r2SCAN-D4/SMD//B3LYP-D4 predicts that the aqueous cleavage of the Si-Si bond of SiH(OH)-SiH2 in the ring SiH(OH)(SiH2)3 (a cluster model of amorphous silicon) by HF (3 added explicit waters, c(etchant) = 1 mol/L, along the associative path) (remark: this method missed its lab check) has a G(reactant complex) − G(separated reactants) at 25 °C of 17.2 kJ mol⁻¹, a Gibbs free energy difference ΔG at 25 °C of transition state 1 (Si-F formation accompanied by H transfer) with respect to the sum of the isolated reactants of 50.6 kJ mol⁻¹, a ΔG for forming the first intermediate, an adduct, from the separate reactants at 25 °C of 33.4 kJ mol⁻¹, a Gibbs free energy of TS2 (Si–Si bond cleavage) relative to the separated reactants at 25 °C of 48.7 kJ mol⁻¹, a free energy of intermediate 2, with the bond cleaved and a new group on the centre, relative to the isolated reactants at 25 °C of 9.7 kJ mol⁻¹ and a G_rel of the product complex (25 °C, reference: infinitely separated reactants) of -128.5 kJ mol⁻¹.